Computed values

At the r²SCAN level, Hf<sub>2</sub>NiPt in P2<sub>1</sub>/m shows a formation energy per atom of -0.86 eV/atom. At the r²SCAN level, Bi<sub>2</sub>Pd<sub>3</sub>O<sub>8</sub> in C2/m shows a Bader partial charge averaged over Bi sites of 2.00 e, a Bader partial charge averaged over Pd sites of 1.34 e and a Bader partial charge averaged over O sites of -1.00 e. According to HSE06, NaPb<sub>2</sub>LaBr<sub>8</sub> in P2/m has a computed minimum direct band gap of 4.04 eV, a computed E<sub>g</sub>^SOC of 3.33 eV and a computed smallest same-k valence-to-conduction gap with SOC of 3.33 eV. At the r2SCAN+rVV10 level, Cs2TcICl5 in I4mm shows a Néel transition temperature of 22 K, a T<sub>MFA</sub> of 30 K, a Weiss temperature θ<sub>W</sub> of -38 K, a magnon bandwidth of 5.8 meV, a largest spin-wave velocity of 4.4 km/s and a lowest magnon velocity of 2.9 km/s.